Simulation summary

Sr2AgAu3Al4 (space group P-4m2) by DFT-r2SCAN → ε2 at 0.5 eV excluding the intraband (Drude) term 111, ε2 at 0.75 eV excluding the intraband (Drude) term 59, ε2 at 1 eV excluding the intraband (Drude) term 31, ε2 at 1.25 eV excluding the intraband (Drude) term 24, ε2 at 1.5 eV excluding the intraband (Drude) term 18, ε2 at 2 eV excluding the intraband (Drude) term 14
Li₂NpSn₃Se₆ (space group C2/m) by DFT-HSE06 → theoretical smallest direct band-gap energy Eg,dir 1.17 eV